Calculated properties

1. ordered PbS0.2Se0.4Te0.4 (space group C2/m): HSEsol calculated direct band gap 0.793 eV, harmonic average of the effective mass of holes over crystal directions 0.150 m_0
2. CdPb3SnTe5 (010) surface (space group Cm), d_slab = 4.5 Å: HISS calculated direct band gap 1.940 eV
3. SnZnO2 (space group Pm), (010) surface, 5.1 Å film: HSE03 calculated direct band gap 2.293 eV
4. Ga2TeS (space group P63mc), sheet, 2 layers: rVV10 calculated direct band gap 0.183 eV
5. FPRaZn (space group P4/nmm): SOGGA calculated direct band gap 0.262 eV
6. F8HfSn2 (space group C2/m), 2D sheet, 1 monolayer: HSE calculated direct band gap 6.147 eV
7. double perovskite Ba2CaO6Te (110) surface, d_slab = 11.8 Å: HSE calculated direct band gap 3.806 eV
8. CdHK2Sb (space group P21/m): HSE calculated direct band gap 1.549 eV
9. AgLa3O6 (110) surface (space group P2/m), d_slab = 9.5 Å: HSE calculated direct band gap 2.512 eV
10. vacancy-ordered double perovskite Cs2TeBr6 (space group Fm-3m): OFR2 calculated direct band gap 2.405 eV
11. Hf2ZrSe6 (space group C2/m), sheet, 2 layers: DFT-LDA calculated direct band gap 0.421 eV
12. InSb5Se4Te5 (space group Cm), sheet, 1 layer: r2SCAN+D3(BJ) calculated direct band gap 0.792 eV
13. BiAs3Se6 (space group P21/m), (010) surface, 7.7 Å film: HSE calculated direct band gap 1.233 eV
14. FeHf2PtSb2 (110) surface (space group I-42d), d_slab = 4.4 Å: vdW-DF-cx (remark: doubtful: the gap is so narrow that the bands may be crossed or inverted) calculated direct band gap 0.151 eV
15. Ca4N2ClI (space group R-3m): HSE12s calculated direct band gap 3.566 eV
16. Ge2Sc2Te5 (010) surface (space group Cm), d_slab = 5.8 Å: HSE calculated direct band gap 1.996 eV
17. Al2As5B2In (010) surface (space group Cm), d_slab = 5.6 Å: HSE calculated direct band gap 0.726 eV
18. α-Rb2Te (010) surface, d_slab = 8.2 Å: HISS calculated direct band gap 2.219 eV
19. BaHfN4W (100) surface (space group P21/m), d_slab = 10.8 Å: HSE12 calculated direct band gap 2.672 eV
20. Cs2Te3 (100) surface (space group Immm), d_slab = 4.4 Å: r²SCAN calculated direct band gap 1.267 eV
21. La2YIn3Te6 (space group C2/m), (010) surface, 20.0 Å film: BEEF-vdW calculated direct band gap 0.739 eV
22. Cl6LiRbTe (11-20) surface (space group P312), d_slab = 9.9 Å: HSE calculated direct band gap 3.125 eV
23. As2LaLi3 (10-10) surface (space group P-3m1), d_slab = 11.2 Å: r2SCAN+D3(BJ) calculated direct band gap 0.785 eV
24. ClF6K (space group R-3): HSE calculated direct band gap 4.655 eV